ωB97X-D3(BJ) gives the reactant complex of the gas-phase protolysis SiH(N(CH3)2)3 + HCl → SiCl(N(CH3)2)3 + H2 (2S+1 = 1) a H–H distance (bond formed in the reaction) of 2.97 Å and a H–H Mayer bond order (bond formed in the reaction) of 0.00.
ωB97X-D3(BJ) predicts that the transition state of the gas-phase protolysis SiH2Cl2 + PH3 → PH2SiHCl2 + H2 (singlet path) has a r_H–H (bond being formed) of 1.22 Å and a Mayer bond order of the forming H-H bond of 0.26.
ωB97X-D3(BJ) predicts that the gas-phase protolysis TS, SiH3N(CH3)2 + CH3SH ⟶ SiH2(N(CH3)2)(SCH3) + H2 (S = 0 pathway) has a r_H–H (bond being formed) of 0.95 Å and a Mayer bond order of the forming H-H bond of 0.44.